First-principles data

Formula & Space group & Case & Method & a [Å] & c [Å] & Density ρ [g cm⁻³] & Average nearest-neighbor distance ⟨d$_{NN}$⟩ [Å] & Shortest bond length from Hg to its first coordination sphere [Å] & d$_{max}$ from Hg to its first coordination shell [Å] \\
\hline
ordered Cd$_{0.5}$Hg$_{0.5}$S$_{0.5}$Te$_{0.5}$ & R3m, No. 160 & -1.2% (10$\bar{1}$0) biaxial strain & DFT (r2SCAN) & 4.442 & 42.66 & 6.545 & 2.634 & 2.632 & 2.829 \\